| compound | symmetry | system | method | remark | result |
|---|---|---|---|---|---|
| (100)-oriented tetragonal CaPdNiP2 surface | I-4m2 | 8.0-Å-thick slab | GGA-PBEsol | - | theoretical band gap 0.00 eV |
| monoclinic Al5AsP3Sb | Cm | - | GGA-PBEsol | - | theoretical band gap 0.55 eV |
| (100)-oriented tetragonal ScRuNiSi2 surface | I-4m2 | 11.5-Å-thick slab | GGA-PBEsol | - | E_surf 2.32 J/m2 |
| tetragonal LaPd2GeSb | P4/nmm | - | LDA | - | D(E) averaged from about 0.2 eV below to about 0.2 eV above EF 0.422 states/eV per atom |
| (100)-oriented tetragonal BaRhPdSb2 surface | P4/nmm | 9.4-Å-thick slab | optB88-vdW | - | D(E) averaged from about 0.2 eV below to about 0.2 eV above EF 0.708 states/eV per atom |
| Ba4As2O | I4mm | (100) surface, 10.1 Å film | N12-SX | - | theoretical band gap 0.84 eV |
| trigonal Ti6NO2 | P-31m | - | MACE-MPA-0 (machine-learned potential) | - | compression modulus 188 GPa |
| monoclinic In6GaP5As2 | Cm | neutral Ga on the As site (site 2 of 2), 42-atom host supercell, chemical potentials taken from the elemental phases | GGA-PBEsol | doubtful | formation energy 1.65 eV |
| monoclinic Ca2Au3Sn2 | C2/m | neutral Sn on the Au site (11-fold site), supercell size: 42 atoms | r²SCAN | - | D(E) averaged from about 0.4 eV below to about 0.4 eV above EF 0.291 states/eV per atom |
| orthorhombic ScTaO4 | Pmn2_1 | - | r²SCAN | - | conduction-band effective mass 0.91 m₀ |
| monoclinic In2Sb4Se4Te5 | Cm | - | r2SCAN+D3(BJ)-ATM | - | ΔHf -0.28 eV/atom |
| Pb3Cd3S4Se2 | Cm | neutral Pb vacancy (site 1 of 3), 36-atom cell, from the pure elements | HSE | doubtful: it includes the strain energy of another functional's geometry | formation energy 2.67 eV |
| (010)-oriented triclinic PdSeI2 surface | P-1 | 12.8-Å-thick slab | r²SCAN | doubtful: it includes the strain energy of another functional's geometry | E_surf 0.41 J/m2 |
| (010)-oriented orthorhombic TiRu3Al2 surface | Cmmm | 6.3-Å-thick slab | r²SCAN | - | D(E) averaged from about 0.2 eV below to about 0.2 eV above EF 0.779 states/eV per atom |
| VCrMnGe | F-43m | neutral V-on-Mn antisite, 32-atom cell | GGA-PBEsol | - | D(E) averaged from about 0.4 eV below to about 0.4 eV above EF 0.851 states/eV per atom; spin polarization near the Fermi level -34.00 %; net μ_spin per cell 10.5 Bohr magnetons; highest spin moment of any atom 1.083 Bohr magnetons |
| (11-20)-oriented rhombohedral MgCd4S2Te3 surface | R3m | 6.6-Å-thick slab | GGA-PBEsol | - | electron affinity χ 3.90 eV |
| monoclinic Ba4Pb2Bi5 | P2/m | - | r²SCAN | - | mass density 7.735 g/cc; mean distance to the closest neighbouring atom 3.307 Å; lattice parameter along the a axis 8.387 Å; cell length b 5.138 Å; lattice constant c 10.03 Å; ∠(a, c) of the conventional cell 94.27 ° |
| (101)-oriented tetragonal HfPd4Zn5 surface | P4/mmm | 12.1-Å-thick slab | r²SCAN | - | electron work function 4.27 eV |
| Cu2ZnO4 | R3m | - | r²SCAN | - | lattice parameter along the a axis 5.849 Å; lattice constant c 14.35 Å |
| SrPt2GaAl | I-4m2 | (100) surface, 10.5 Å film | WC | - | electron work function 3.38 eV |
| MgHg4Te5 | Cm | Ga substituting for Hg (site 3 of 4), 1 in 12 | LDA | doubtful: it includes the strain energy of another functional's geometry | substitution energy E_sub -0.18 eV |
| monoclinic Fe4Te3SeS4 | Cm | - | r²SCAN | - | volume 17.2 Å3/atom |
| orthorhombic Ti3Ru2NiGa2Al | Amm2 | - | AM05 | - | D(E) averaged from about 0.4 eV below to about 0.4 eV above EF 0.654 states/eV per atom |
| YScPt | P31m | Zr substituting for Y, 1 in 9 | HSE | - | substitution energy E_sub 0.46 eV |